Simulation summary

We ran GGA-PBEsol on CdSiN2 (110) [I-42d, #122] (16.9 Å thick film) and found that its ionization energy is 5.71 eV.

We ran r²SCAN on a Ge-on-Sn substitution in a sheet of Ac2SnAt2 (1 out of 7) and found that its calculated largest energy gap near the Fermi level is 0.686 eV and its calculated energy gap between occupied and unoccupied states is 0.686 eV.

When a neutral K vacancy in K4Ta3NbO12 [Im-3m] (40-atom cell) is calculated with optB86b-vdW, the calculated largest energy gap near the Fermi level is 2.189 eV and the calculated energy gap between occupied and unoccupied states is 0.000 eV.

We ran r²SCAN on the (110) surface of CrNi4 [I4/m] (3.9 Å film) and found that its workfunction is 4.64 eV.

We ran PET-OMat-S (machine-learned potential) on Ag4ZnIn2 [C2/m, #12] and found that its cell volume per atom is 19.9 Å3/atom.

We ran HSE on a neutral Zn-on-Ga antisite (site 5 of 6) in ZnGa6SnN8 [Pm, #6] (32 atoms per supercell) and found that its calculated largest energy gap near the Fermi level is 2.161 eV and its calculated energy gap between occupied and unoccupied states is 0.000 eV.

We ran GGA-PBEsol on a C-on-B substitution in Ga2BAs2Sb [Cm, #8] (1 out of 5) and found that its calculated energy gap between occupied and unoccupied states is 0.000 eV and its calculated largest energy gap near the Fermi level is 0.303 eV.

When Th2N2S (11-20) [P-3m1, #164] (4.0 Å thick film) is calculated with HISS+SOC, the calculated E_gap is 2.70 eV.

When a Hg-on-Zn substitution in ZnCd3Se4 [P-43m, #215] (1 out of 4) is calculated with WC (remark: doubtful: it includes the strain energy of another functional's geometry), the substitution energy E_sub is 0.88 eV.

We ran r²SCAN on Pb3SnS4 (010) [P2_1/m, #11] (4.1 Å thick film) and found that its surface energy per unit area is 0.18 J m-2.

When a Te-on-Cl substitution in PdSe6Cl2 [P2_1/c, #14] (25% Te-doped) is calculated with LDA, the calculated energy gap between occupied and unoccupied states is 0.000 eV.

When Al5InPAs5 [R3, #146] is calculated with HSE, the ρ_calc is 3.899 g/cm³, the average nearest-neighbor distance is 2.433 angstrom, the lattice parameter along the a axis is 6.973 angstrom, the lattice parameter c is 19.89 angstrom, the mean In–neighbor distance (4 nearest neighbors) is 2.592 angstrom and the mean Al–neighbor distance (4 nearest neighbors) is 2.450 angstrom.